Calculated properties

compound & symmetry & system & expt. & theory & remark & result \\
\hline
ilmenite nickel titanate & - & - & formation enthalpy -1202.4 kJ/mol, or -2.4924 eV/atom (298 K) & r2SCAN meta-GGA & not the ground state; doubtful: it includes the strain energy of another functional's geometry & formation energy -2.47 eV/atom \\
HfZr3O8 & Pmm2 & neutral O vacancy (site 5 of 6), 24-atom cell, from the pure elements & - & DFT (PBEsol) & - & formation energy 5.98 eV \\
Ga$_{3}$AsSb$_{2}$ & Cmc2$_{1}$ & silicon replacing gallium (site 2 of 3), x_Si = 16.7% & - & DFT (PBEsol) & - & lattice constant a 4.325 Å; lattice constant b 21.45 Å; lattice constant c 6.843 Å; mean distance from the doped site to its 4 nearest neighbours 2.562 Å; change in volume per atom -0.046 % \\
WNbSe$_{2}$Te$_{2}$ & P$\bar{6}$m2 & phosphorus replacing selenium, 1 out of 8 & - & PET-OMAD-S (machine-learned potential) & doubtful: it includes the strain energy of another functional's geometry & substitution energy 0.82 eV \\
Sb$_{2}$S$_{3}$ (antimony trisulfide) & Pnma & two-dimensional crystal, 1-layer slab & - & DFT-LDA & - & electron affinity 4.38 eV \\
Sn$_{3}$Sc & P6$_{3}$/mmc & (0001) facet, slab thickness = 5.6 Å & - & PET-OMAD-S (machine-learned potential) & - & surface energy 0.39 J/m2 \\
SnLiSb & Cmc2$_{1}$ & (100) facet, slab thickness = 6.4 Å & - & DFT (PBE) & - & electron affinity 3.46 eV \\
WNbC & P3m1 & (11$\bar{2}$0) facet, slab thickness = 4.6 Å & - & DFT-LDA & - & work function 3.59 eV \\
MgZn2HgSe4 & Pmm2 & - & - & MACE-MPA-0 (machine-learned potential) & - & bulk modulus 48 GPa \\
Mg4Se3Te & Cm & (010) surface, 6.5 Å film & - & DFT (PBEsol) & - & ionization energy 5.95 eV \\
hexagonal indium nitride & - & carbon replacing nitrogen, x_C = 25% & - & DFT-LDA & doubtful & net spin moment of the cell 0.000 μB; largest spin moment on one atom 0.000 μB \\
ordered In$_{0.5}$Sc$_{0.5}$N & P3m1 & (11$\bar{2}$0) facet, slab thickness = 7.1 Å & - & DFT (PBE) & - & ionization energy 4.63 eV \\